r²SCAN predicts that LuTaOs2 (Pm-3m) has a volume of 17.1 A^3/atom.

HSE gives AlBO3 (P6_322) a computed direct band gap of 5.93 eV.

PBEsol+DMFT at 600 K predicts that Fe2SbO6 (P-42_1m) (double counting: following, kelvin: 600) has a magnetic-ion share of the DMFT DOS at the gap edge where that share is smaller (0 if gapless or if a wide band sets the gap) of 29 %.

HSE predicts that Na3LaBr6 (C2) has a computed direct band gap of 5.48 eV.

r²SCAN+U gives FeOCl (Pmmn) a maximum atomic magnetic moment μ_max of 3.90 μ_B, a magnetic polarization J of 0.00 T and an energy by which FM order is favored over the best competing order of -108 meV per magnetic atom.

r²SCAN predicts that CsFeC3N3 (R3m) has a ρ_calc of 3.55 g/cm3, an energy above the convex hull of competing phases of -2 meV atom⁻¹ and a cohesive energy of 5.54 eV/atom.

r²SCAN+rVV10 predicts that FeMoCl6 (Cc) has a net magnetization of 0.25 μ_B/atom.

HSE gives Th2O2NH (P-4m2) a computed direct band gap of 3.41 eV.